Simulation summary

orthorhombic MnFeSn [Pnma], -2.4% isotropic strain within the (001) plane; HSE; magnetization M: 2.13 μ_B/atom